DFT results

Compound; System; Method; Remark; Result
Si0.5Ge0.5(100)-(2×1) with its dimer atoms each bearing one F; "etch step F2(g) → F (on a further Ge and a further Ge) + F (on its neighbour Si), with the surface's Ge-Ge parted (the first reaction of F2 near the Ge-Si back bond of (*Si)2GeF2; once the site has reacted with 1 F2), at a site where one Ge atom starts bonded to F at 1.72, F at 1.77, Si at 2.39, Si at 2.40 Å, 1.22 nm² cell"; rev-vdW-DF2//r2SCAN+rVV10; "r2SCAN+rVV10 missed its lab check on barriers; another bond may react more easily; one random arrangement of the alloy; the saddle may be that of another motion"; "activation barrier (from the adsorbed state) 0.04 eV; transition-state energy (relative to the separated reactants) -0.11 eV; reverse barrier 5.09 eV; overall barrier (largest rise from any state to a later one) 0.04 eV"
otherwise H-covered Si(001)-2×1 with unrebonded SB steps; reaction BH3(g) → BH2* + H* (dissociative adsorption) at two neighbouring atoms of a step's edge (bare Si and bare Si), 4.73 nm² cell; rev-vdW-DF2//r2SCAN+rVV10; "r2SCAN+rVV10 missed its lab check on barriers; a barrierless path may exist; a spin crossing wasn't calculated; the saddle may be that of another motion"; "activation barrier (from the adsorbed state) 0.00 eV; transition-state energy (relative to the separated reactants) -1.25 eV; reverse barrier 0.82 eV"
otherwise clean Si(001)-2×1, with one Sb atom in the nearest like top site that isn't bonded to the site; reaction Cl* + H* → HCl(g) (recombinative desorption) at the two atoms of one dimer (Si-Cl and Si-H), 2.36 nm² cell; rev-vdW-DF2//r2SCAN+rVV10; "r2SCAN+rVV10 missed its lab check on barriers; the saddle may be that of another motion"; "activation barrier 2.45 eV; reverse barrier (from the adsorbed products) 0.03 eV; overall barrier (largest rise from any state to a later one, desorption included) 2.71 eV"
methyl-terminated amorphous SiO2 with residual OH (2.8 Si-CH3 and 1.4 OH per nm²), a model of SiOCH; "reaction C3H9Si* + H2 → C3H10Si + H* at a full inhibitor layer of (diethylamino)trimethylsilane (bound by SiMe3(NEt2) + H* → SiC3H9* + C4H11N; 0.7 per nm²), 1.45 nm² cell"; HSE06-D3(BJ)//r2SCAN+rVV10; "r2SCAN+rVV10 missed its lab check on layers' densities and losses; one patch of a glass that a learned potential made; the slab may have a lower form"; "activation barrier (from the adsorbed state) 2.64 eV; transition-state energy (relative to the separated reactants) 2.55 eV; reaction energy (from the separated reactants to the adsorbed products) 0.80 eV; reaction energy (from the separated reactants to the separated products) 1.36 eV; desorption energy of the gaseous product 0.56 eV"
aminated monoclinic HfO2(001), with 3.8 bridging NH2 and 3.8 bridging OH per nm²; etch step *Hf + *NH2 + HF(g) + H2O(g) → *Hf-F + H2O(g) + NH3(g) (HF turning NH2 into NH3, with H2O as the proton's relay), 1.06 nm² cell; r2SCAN+rVV10; "not checked against measurements; the surface is metastable, as it has a lower form"; "activation barrier (from the adsorbed state) 0.11 eV; transition-state energy (relative to the separated reactants) -1.15 eV; reverse barrier (from the adsorbed products) 1.02 eV"
bare TiN(100); "reaction Hf(NEtMe)4 → C12H31HfN4* + H* (by C-H scission, on the surface's metal atoms; Hf(NEtMe)4 = tetrakis(ethylmethylamido)hafnium), 1.16 nm² cell"; optB88-vdW//r2SCAN+rVV10; "r2SCAN+rVV10 missed its lab check on barriers; crowded by its periodic images"; "activation barrier (from the adsorbed state) 1.19 eV; transition-state energy (relative to the separated reactants) -1.49 eV"
OH-covered 4H-SiC(0001) (one OH on each outermost Si); etch step (*C)3Si(OH) + HF(g) → (*C)2SiF(OH) + *CH (HF breaking the Si-C back bond), 0.98 nm² cell; RPBE//r2SCAN+rVV10; "r2SCAN+rVV10 missed its lab check on barriers; on the hexagonally stacked one of this polytype's two terraces"; "activation barrier (from the adsorbed state) 3.93 eV; transition-state energy (relative to the separated reactants) 3.75 eV; reverse barrier 1.51 eV"
amorphous MoO3 with 4.1 OH per nm² (a model of molybdenum's native oxide); reaction O-H* + MoO2Cl2 → O-MoOCl2(OH)*, 1.46 nm² cell; r2SCAN+rVV10; "this method missed its lab check on barriers; an approximate top, which may be no true saddle; one patch of a glass that a learned potential made"; "activation barrier (from the adsorbed state) 0.59 eV; transition-state energy (relative to the separated reactants) -0.35 eV"